{"formula": "Ga5AlN4P2", "sg": "Cm, monoclinic", "xc": "WC", "remark": "doubtful: it includes the strain energy of another functional's geometry", "formation energy from the elements [eV atom⁻¹]": -0.40}